Calculated properties

Hf2Ti7MnNb2N12 (Imma), far configuration | PBEsol+DMFT | largest lasting magnetic moment of any d shell in the paramagnetic regime 4.487 Bohr magnetons | largest equal-time local magnetic moment of any d shell 4.548 Bohr magnetons